{"compound": "Ga2SeS4", "space_group": "C2/m", "method": "HSE06+D3(BJ)", "formation enthalpy [eV per atom]": -0.59}
{"compound": "CdSc2ZrO", "space_group": "P4/mmm", "system": "fixed MgSc2ZrO cell", "method": "GGA-PBEsol", "electrical resistivity at 300 K [μΩ·cm]": 26.2}
{"compound": "MgAgZn2", "space_group": "P4/mmm", "method": "vdW-DF-cx", "wavenumber of the lowest-lying optical phonon at the Brillouin zone centre (negative if imaginary) [cm⁻¹]": 116.5}
{"compound": "LiNbO3-type MgSiO3", "method": "N12", "elastic Debye temperature θD [K]": 1010, "experiment": "MgSiO3 (enstatite, Pbca): Debye temperature 731 K (from elastic constants, from room-temperature mean sound velocity)"}
{"compound": "infinite-layer LaNiO2", "method": "HSE06 hybrid DFT", "magnetic moment [μB per atom]": 0.24}
{"compound": "Ba4SeSH4", "space_group": "Cmmm", "method": "MS2", "conduction-band effective mass [m_0]": 0.52}
{"compound": "MgLa2TiO6", "space_group": "C2/m", "system": "uniaxial strain ∥ [001]: +2.4%", "method": "HSE06 hybrid DFT", "calculated lowest direct band-gap energy E_dir [eV]": 4.892}
{"compound": "Ca2Si3GeO10", "space_group": "P-1", "method": "GGA-PBEsol", "mean high-frequency relative permittivity": 3.430, "directionally averaged long-wavelength refractive index": 1.852}
{"compound": "ordered Mg0.875Hg0.125O", "space_group": "Pmmm", "method": "r2SCAN meta-GGA", "wavenumber of the lowest-lying optical phonon at the Brillouin zone centre (negative if imaginary) [cm⁻¹]": 81.61, "κl,avg (300 K) [W/(m K)]": 5.454, "isotopically pure lattice thermal conductivity κ_pure at 300 K, averaged over x, y and z [W/(m K)]": 5.560}
{"compound": "RbLiH2I4", "space_group": "I222", "method": "GGA-PBEsol", "formation enthalpy [eV per atom]": -0.84}
{"compound": "NaLi2N9", "space_group": "C2/m", "method": "r2SCAN meta-GGA", "mass density [g cm⁻³]": 1.910, "mean nearest-neighbour distance [Å]": 1.452, "cell parameter a [Å]": 5.780, "cell parameter along the b axis [Å]": 10.21, "length of lattice vector c [Å]": 4.992, "cell angle beta (conventional cell) [°]": 106.1}
{"compound": "LiZn2GaPb", "space_group": "I-4m2", "method": "AM05", "average volume per atom [A^3/atom]": 21.1}
{"compound": "FrTl2NbS4", "space_group": "I-42m", "method": "r2SCAN+D3(BJ)-ATM", "remark": "doubtful", "conduction-band effective mass [m_0]": 1.29}
{"compound": "Rb2YSbTe4", "space_group": "P2/m", "method": "GGA-PBEsol", "VRH shear modulus G [GPa]": 16.70, "E_Hill [GPa]": 42.08, "Poisson's ratio from the Hill-averaged bulk and shear moduli": 0.260, "polycrystalline P-wave velocity [km s⁻¹]": 3.176, "aggregate shear-wave velocity VS [km s⁻¹]": 1.808}
{"compound": "TaW2Si6", "space_group": "C222", "method": "TPSS", "DOS near EF (about ±0.2 eV) [states/eV per atom]": 0.240}
{"compound": "Cd2HgS2Se", "space_group": "P1", "method": "BEEF-vdW", "conduction-band effective mass [m_0]": 0.24}